1. Cu diffusion along the Σ3(112)[1-10] symmetric tilt GB in fcc Ir: PBEsol (remark: the same calculation in r2SCAN missed its lab check) solute segregation energy from the preferred site in bulk iridium (negative for binding) -0.20 eV